Computed values

Formula  Space group  System  experimental value  Theory  Remark  Surface energy [J/m2]
Nb2Mo3  P4/mmm  (110) surface, 9.0 Å film  -  DFT-PBEsol  -  2.87
V3Mo  Immm, orthorhombic  (010) slab, 12.8 Å film  -  r²SCAN+rVV10  -  3.07
Ta2RuN3  P-62m, hexagonal  (10-10) slab, 4.4 Å film  -  DFT-PBEsol  -  3.40
Pd4Au3Al  I4/mmm, tetragonal  (100) slab, 4.1 Å film  -  DFT-r2SCAN  -  1.37
CrCuAl  P4/nmm, tetragonal  (100) slab, 8.8 Å film  -  r²SCAN+rVV10  -  2.74
Ti3In  Fm-3m, cubic  (110) slab, 6.9 Å film  -  DFT-HSE06  doubtful: it includes the strain energy of another functional's geometry  1.69
Sc8Te  P-62m, hexagonal  (10-10) slab, 21.7 Å film  -  DFT-r2SCAN  -  1.40
Ti5Mn4Cu  P4/mmm, tetragonal  (110) slab, 8.4 Å film  -  DFT-r2SCAN  doubtful  1.90
ScTiPd2  P4/mmm  (110) surface, 8.9 Å film  -  DFT-r2SCAN  -  1.35
Rh5Ge2Si  Pbam, orthorhombic  (100) slab, 8.1 Å film  -  PET-OMat-S (machine-learned potential)  -  1.55
aragonite (CaCO3)  -  (001) slab, 11.9 Å film  CaCO3 (R-3c): surface energy 0.23 J/m² (experimental)  DFT-r2SCAN  -  0.73
Sr6MgAg  I4/mmm, tetragonal  (100) slab, 11.4 Å film  -  DFT-HSE06  doubtful: it includes the strain energy of another functional's geometry  0.37